First-principles data

Compound, Space group, Theory, Result
monoclinic SrInBr2Cl, P2_1/m, r2SCAN+rVV10, "n(In 5s) per atom summed over filled states 1.9; indium 5s band centre (filled states only, valence band top at zero) -2.17 eV; n(In 5p) per atom summed over filled states 0.8; n(Br 4p) per atom summed over filled states 5.6; bromine 4p band centre (filled states only, valence band top at zero) -2.08 eV; n(Cl 3p) per atom summed over filled states 5.8"
CaMgAgGe2, I-4m2, r2SCAN, Ge quadrupolar coupling constant CQ (absolute value) 30.9 MHz; highest zero-field quadrupole resonance frequency of the Ge nuclei 5.09 MHz
rhombohedral BaPdF6, R-3, r2SCAN, average volume per atom 16 A^3/atom
orthorhombic La5Al, Cmmm, r2SCAN, plasma energy 3.39 eV; square root of the mean-square Fermi velocity 3.55 ×10⁵ m/s; interconnect figure of merit ρλ 16.2 ×10⁻¹⁶ Ω m²; minimum plasma energy ħω_p 3.24 eV; highest plasma frequency ωp in any direction 3.61 eV; best-axis ρλ 14.2 ×10⁻¹⁶ Ω m²